DFT results

DFT (PBEsol) run on diffusion of the interstitial N along the coincidence interface of NiAl(110) with Ru(0001), coincidence lattice with 8:15 surface cells, θ = 30°, ε(Ru) = -0.2%, -2.2% (remark: the same calculation in r2SCAN missed its lab check; an idealized interface) finished: segregation energy from the same defect in bulk NiAl (negative if bound) = -1.13 eV
RPBE+D4 run on diffusion of the pair of substitutional S and a vacancy on Ni sites along the coincidence interface of NiAl(110) with two sheets of graphene, matched at 9:20 surface cells, rotated by 30°, graphene strained by 0.8% and -1.2% (remark: the same calculation in r2SCAN missed its lab check; an idealized interface) finished: segregation energy from the same defect in bulk NiAl (negative if bound) = -2.63 eV